Compound & Symmetry & System & Functional & Result \\
\hline
NbWMo & P3m1, trigonal & titanium substituting for niobium, 1 in 9 & PBEsol & electronic DOS in a window of about ±0.4 eV centered on the Fermi energy 0.539 states/eV per atom \\
HfSn2Te6 & - & sheet & PBEsol & ΔH$_f$ -0.27 eV atom⁻¹ \\